First-principles data

Crystal & Symmetry & Case & Theory & Result \\
\hline
cubic W & Pm-3n & palladium diffusing interstitially & DFT (r2SCAN) & QTAIM charge of Pd in the ground-state configuration -1.11 e; μ(Pd) in the lowest-energy state 0 μB; relaxation volume Ω$_{rel}$ of the lowest-energy state 22.0 Å³; shortest Pd-W distance in the lowest-energy state 2.33 angstrom \\
trigonal Ta$_{2}$C & P-3m1 & palladium diffusing interstitially & DFT (r2SCAN) & q$_{Bader}$(Pd) at the transition state -1.24 e; μ(Pd) at the transition state 0 μB; defect relaxation volume in the saddle-point configuration 25.8 Å³; shortest Pd–Ta separation in the transition-state geometry 2.16 angstrom \\